Simulation summary

At the r2SCAN on HSE06 geometries level, Pd on Al's site in alpha-Al2O3 (space group R-3c) (charge 0, spin 1/2, about C1 symmetry, nucleus: Pd with 6 O at 1.98 to 2.14 Å, part of the defect and with the most spin) (remark: transition-metal guests' couplings missed their lab check; the orbital term is left out, and may be large) shows an anisotropic hyperfine parameter b for ¹⁰⁵Pd (A∥ = a + 2b) of -36.7 MHz.
At the HSE06 level, Pd$_\text{Ge}$ in rutile GeO$_2$ (charge -1, spin 1/2, about C2h symmetry, nucleus: Pd with 6 O at 1.97 to 2.08 Å, part of the defect and with the most spin) (remark: transition-metal guests' couplings missed their lab check; the orbital term is left out, and may be large) shows an anisotropic hyperfine parameter b for ¹⁰⁵Pd (A∥ = a + 2b) of -41.7 MHz.